Calculated properties

- Cu2ZnSnTeSe3 in Cm: r2SCAN+rVV10 net magnetic moment μ 0.00 Bohr magnetons per atom
- In2GaAs3 in I-4m2: r2SCAN+rVV10 net magnetic moment μ 0.00 Bohr magnetons per atom
- rhombohedral DySbTe₃ in R3m: rev-vdW-DF2 (remark: 4f moments left out) net magnetic moment μ 0.00 Bohr magnetons per atom
- cubic Mo₇Ca₈Sr₈Ba₈SeO₄₈ in F-43m: r²SCAN net magnetic moment μ 0.00 Bohr magnetons per atom
- monoclinic In₅Ru₂Zr₄ in P2/m: r²SCAN net magnetic moment μ 0.00 Bohr magnetons per atom
- triclinic Ti₁₆Bi₇LaO₄₄ in P1: r2SCANh net magnetic moment μ 0.00 Bohr magnetons per atom
- rhombohedral MgFeTiP₃O₁₂ in R3c: r2SCAN+U net magnetic moment μ 0.00 Bohr magnetons per atom
- monoclinic AlCoGe in P2₁/m: r²SCAN net magnetic moment μ 0.00 Bohr magnetons per atom
- Lu2Sn2O7 in Fd-3m: r2SCANh net magnetic moment μ 0.00 Bohr magnetons per atom
- orthorhombic Rh₂Ge in Pnma: OFR2 net magnetic moment μ 0.00 Bohr magnetons per atom
- tetragonal SnIn₂ZnP₄ in I-42m: HSEsol net magnetic moment μ 0.00 Bohr magnetons per atom
- monoclinic LaSr₂SbO₆ in P2₁/c: HSE net magnetic moment μ 0.00 Bohr magnetons per atom
- orthorhombic WZr₃N₆ in Cmc2₁: r²SCAN net magnetic moment μ 0.00 Bohr magnetons per atom
- orthorhombic AgCu₂Ca₂ in Cmmm: r²SCAN net magnetic moment μ 0.00 Bohr magnetons per atom
- perovskite calcium stannate: r2SCAN+rVV10 net magnetic moment μ 0.00 Bohr magnetons per atom
- tetragonal Ga₂Sc₄O in I4/mmm: r²SCAN net magnetic moment μ 0.00 Bohr magnetons per atom
- orthorhombic AlMnTa in Imma: r²SCAN net magnetic moment μ 0.00 Bohr magnetons per atom
- Tm2Sn2O7 in Fd-3m: r²SCAN (remark: 4f moments left out) net magnetic moment μ 0.00 Bohr magnetons per atom
- orthorhombic In₅Ge in Cmmm: r²SCAN net magnetic moment μ 0.00 Bohr magnetons per atom
- monoclinic Na₃OsO₆H₂ in P2₁/m: r²SCAN net magnetic moment μ 0.00 Bohr magnetons per atom
- cubic AlIr₇ in Fm-3m: r²SCAN net magnetic moment μ 0.00 Bohr magnetons per atom
- tetragonal Ti₂Sr₃O₆ in I4/mmm: r²SCAN net magnetic moment μ 0.00 Bohr magnetons per atom
- tetragonal MnZn₇Cd₁₆Mg₈Se₃₂ in I-4: r2SCAN+rVV10 (remark: the magnetic order is undecided) net magnetic moment μ 0.08 Bohr magnetons per atom
- kotulskite (PdTe) in P63/mmc: r²SCAN net magnetic moment μ 0.00 Bohr magnetons per atom